First-principles data

According to HSE06 hybrid DFT, ordered Mg0.8Zn0.2S0.2Se0.8 (space group P1, no. 1) ([001] axis strained uniaxially by -1%) has a volume per atom of 24.8 Å3/atom.